Within HSE06-D3(BJ)//r²SCAN+rVV10, the reaction O-Ga(NMe2)2* + H → O-Ga(NMe2)* + HNMe2 (ligand's removal by a hydrogen atom; following O-H* + Ga(NMe2)3 → O-Ga(NMe2)2* + HNMe2; the grafted Ga is bonded to one O and one OH of the surface) on α-cristobalite SiO2(101) with 4.9 single silanols per nm² (1.63 nm² cell) (remark: not checked against measurements) is found to have an adsorption energy before reaction (negative if bound) of -0.05 eV, a reaction energy (from the separated reactants to the separated products) of -0.77 eV, a reaction energy (from the separated reactants to the adsorbed products, before desorption) of -1.70 eV and a desorption energy of the gaseous product of 0.93 eV.